HSE gives the H_i–V_O center in monoclinic HfO2 (P2_1/c, #14) (O site in a shell of 3 Hf, mean radius 2.08 Å, charge states +3 and +2 with net moments of 0 μB and 1 μB respectively) (remark: one charge is never the lowest (negative U); the pair isn't bound at some charges; the host also self-traps holes; such values missed their lab check) a free-to-bound emission linewidth at 0 K (hole capture in charge state +2) of 0.51 eV.